First-principles data

Task: estimate the PBEsol result for Pb_Sc (site 1 of 2) in AlSc4YN6 [No. 47] (1 in every 8 substituted).
Answer: substitution energy 6.59 eV

Q: What does LDA give for Zr3HfO [No. 221]?
A: The DOS near E_F (about ±0.4 eV) is 0.870 states/eV per atom.